[GGA-PBEsol] Ag3 Br1 Se3 Te1 in R3m, Sb dopant on a Se site (Sb(Se)), 1 of 12 replaced: substitutional energy = 0.90 eV
[r²SCAN] Ca2CuZn4Ge3 in C222, Si substituting for Ge (4-fold site), 1 in 9: substitutional energy = 0.11 eV
[SevenNet-0 (machine-learned potential)] La2Rh3PdGa4 in C222, Sn substituting for Ga (site 1 of 3), 1 in 12: substitutional energy = 0.20 eV
[TM] tin silicide SnSi3 in P3m1, As dopant on a Sn site (As(Sn)) (site 2 of 2), 1 of 8 replaced (remark: doubtful: it includes the strain energy of another functional's geometry): substitutional energy = 0.05 eV
[PET-OMAD-S (machine-learned potential)] Zr3Ir4 in R-3, Pd substituting for Ir (14-fold site), 1 in 16: substitutional energy = -0.47 eV
[r2SCAN+D3(BJ)-ATM] magnesium cadmium zinc oxide MgCdZn4O6 in Pm, In dopant on a Mg site (In(Mg)), 1 of 4 replaced: substitutional energy = 2.97 eV
[r²SCAN] Ru5Pt4 intermetallic in I4/mmm, Fe dopant on a Pt site (Fe(Pt)), 1 of 12 replaced: substitutional energy = 0.14 eV
[HSE] Sr2ZnAsBi in P-1, Lu substituting for Sr (3-fold site), 1 in 12: substitutional energy = 0.81 eV
[r2SCAN+D3(BJ)] CsYZnTe3 in Cmcm, Bi substituting for Y, 1 in 6 (remark: doubtful: it includes the strain energy of another functional's geometry): substitutional energy = 3.87 eV
[GGA-PBEsol] hafnium manganese boride Hf2MnB2 in P4/mbm, Mo dopant on a Mn site (Mo(Mn)), 1 of 6 replaced: substitutional energy = 0.37 eV
[HSE] strontium bismuth oxide Sr2Bi2O5 in P21/m, Mg dopant on a Bi site (Mg(Bi)) (site 1 of 2), 1 of 8 replaced (remark: doubtful: it includes the strain energy of another functional's geometry): substitutional energy = -0.13 eV
[GGA-PBEsol] C7 Nb2 Si3 Ti2 in Cm, Mo dopant on a Nb site (Mo(Nb)) (site 2 of 2), 1 of 6 replaced: substitutional energy = 0.80 eV
[HSE] As1 Co1 S1 in Pmn21, Cl dopant on a S site (Cl(S)), 1 of 8 replaced: substitutional energy = 1.76 eV
[GGA-PBEsol] magnesium cadmium mercury sulfide MgCd3Hg2S6 in Cm, Al dopant on a Hg site (Al(Hg)) (site 1 of 2), 1 of 6 replaced: substitutional energy = -1.36 eV
[HSE06+D3(BJ)] 1T-TiS2, Au dopant on a Ti site (Au(Ti)), 1 of 9 replaced (remark: doubtful: it includes the strain energy of another functional's geometry): substitutional energy = 6.49 eV
[GGA-PBEsol] Rb2AgFeF6 in Fm-3m, Mg substituting for Ag, 1 in 4 (remark: not the ground state; doubtful): substitutional energy = -5.27 eV